When the reaction P=O + HCl → P(Cl)-OH of one molecule with one P=O bond in Si$_{32}$P$_{4}$O$_{74}$ model of phosphosilicate glass with one phosphorus atom per eight silicon atoms (at one 1.45 Å bond picked for a low transition state, with the attacked P bonded to 4 O, and the double bond's O to 1 P, with the molecule beside it, before it reacts) is calculated with r2SCAN+rVV10 (remark: the glass is a bond-switching model), the Bader charge of the attacked P is 3.80 e, the Bader charge of the double bond's O is -1.47 e, the Bader charge of the molecule's Cl is -0.42 e and the Bader charge of the transferred H is 0.41 e.

When a parallel bilayer of WSi2N4 with its upper layer shifted 5/12 of the cell's long diagonal from AbBcBbA AbBcBbA stacking (under a vertical pressure of 2 GPa, sites lettered from the bottom, anions in capitals, AbBcBbA BcCaCcB is at 1/3) is calculated with r2SCAN+rVV10 (remark: not checked against measurements), the energy (enthalpy) relative to AbBcBbA BcCaCcB stacking is 10.83 meV per unit cell, the interlayer spacing between the facing atomic planes is 2.882 Å and the electrostatic potential step (vacuum above minus below) is 129.6 mV.

When a Cl atom (in CH3Cl3Ta; bonded to Ta; accepting an H bond from O; one of 3 alike) of the adsorbed product of the step O-TaCl4* + AlMe3 → O-TaMeCl3* + AlMe2Cl (earlier: TaCl5 binds at O-H and loses Cl as HCl) on α-cristobalite SiO$_{2}$(101) surface with 4.9 single silanol groups per nm² (adsorption density 0.61 nm⁻²) is calculated with HSE06 ΔSCF on r2SCAN+rVV10 geometries (remark: not checked against measurements; the product may have lower forms), the core-level Cl 2p3/2 binding-energy shift (relative to Cl bonded to Ta in gaseous TaCl5, a mean over 5 such atoms) is -1.00 eV.

When one impact of a neutral 25 eV Ar atom on Si(100)-(2×1):Cl (one Cl per dimer atom) after exchange of 6.8 Cl per nm² for F (polar angle 0°, aim 0.1 Å from highest Si, trajectory clearing F at 1.5 Å above the top by 0.59 Å and Si at the top by 0.10 Å, T$_{slab}$ = 0 K, depth origin at the host's highest atom, positive downward) is calculated with r2SCAN molecular dynamics (remark: one trajectory, not a mean), the depth of the projectile (at 63.8 fs) is -1.10 Å, the depth of the projectile (at 104.9 fs) is -0.97 Å, the depth of the projectile (at 146.2 fs) is -1.37 Å, the depth of the projectile (at 215.2 fs) is -2.61 Å and the depth of the projectile (at 248.2 fs) is -3.25 Å.

When the band of the Ni-C stretch of C bonded to Ni and O (one mode per cell) at the reacting site after the step Ni(CO)4 → Ni(CO)3* + CO* on clean Rh(111) (in-plane cell area of 1.0 nm²) is calculated with r2SCAN+rVV10 (remark: not checked against measurements; the product may have lower forms), the infrared intensity (per cell, field normal to the surface) is 14 km/mol.

We ran r2SCAN on HSE06 geometries on lanthanum at the hafnium position paired with zirconium at the hafnium position in monoclinic HfO$_{2}$ (P2$_{1}$/c, no. 14) (charge 0, spin 1/2, about C1 symmetry, nucleus: O with 2 Hf at 2.04 to 2.10 Å, 1 O at 2.09 Å and 1 La at 2.36 Å, with the most spin) (remark: in a test radical the isotropic part was over 25% off the all-electron value) and found that its isotropic ¹⁷O hyperfine coupling a is -77.5 MHz and its axial ¹⁷O hyperfine coupling b (A∥ = a + 2b) is -76.9 MHz.

We ran rev-vdW-DF2 on HCl on MnP-type RhSi(011) (axes b < a < c), Si termination, precovered with 8.8 Cl per nm² (in-plane cell area 1.58 nm²) (remark: this method missed its lab check on clean surfaces) and found that its adsorption energy (negative if bound) is -0.22 eV.

When aqueous [Hg(C3H4N2)2(H2O)2]²⁺ (roughly seesaw, singlet, ligand bound by 2 ring N, protonated at ring N ×2; ligand, in any protonation state: imidazole) is calculated with B3LYP-D4/C-PCM with no outer waters, the O-H bond length of the most positive H is 0.970 Å, the zero-point energy is 510.0 kJ/mol and the coordination number of Hg is 4.

We ran ωB97M-V/SMD//B3LYP-D4 with 12 explicit outer waters on [Te(C$_{6}$H$_{4}$O$_{2}$)(OH)$_{2}$(H$_{2}$O)](aq) (square pyramidal, singlet, ligand bound by 2 phenolic O; ligand, in any protonation state: catecholate) and found that its total intrinsic atomic orbital charge on the outer waters is 0.04 e.

We ran r2SCAN+rVV10//rev-vdW-DF2 on the decomposition of chemisorbed or physisorbed CH$_{2}$CCH$_{2}$ to surface-bound CH$_{2}$CCH and H on Hf/N-terminated HfN(100) (remark: not checked against measurements) and found that its reaction energy (each species adsorbed separately) is 0.17 eV.

When SiH$_{3}$SiHSiH$_{3}$ adsorbed on the I-precovered Si-terminated C54-TiSi$_{2}$(111) surface (5.9 I/nm²) (in-plane cell area 1.36 nm²) is calculated with r2SCAN+rVV10//rev-vdW-DF2 (remark: the same calculation in rev-vdW-DF2 missed its lab check on clean surfaces; the surface itself rearranges; the layer rearranges into a higher form than its reference, and a lower one may exist; the layer has a lower arrangement that the search missed), the formation energy (against SiH4(g) and H2(g)) is 0.05 eV and the change in adsorption energy from the clean surface (positive if weaker) is 0.72 eV.

When Cl on Se's site next to interstitial H in 2H-WSe2 (P63/mmc) (2H polytype, at the measured lattice, charge -1, Cs symmetry, local vibrational mode: the highest of 3) is calculated with DFT-r2SCAN, the share of the mode's kinetic energy (on the defect's H) is 0.99 and the angle of the motion from the c axis (for the defect's H) is 90 degrees.